{"compound": "Hf4S5Te3", "space_group": "P3m1", "method": "rVV10", "volume [Å³ per atom]": 26.0}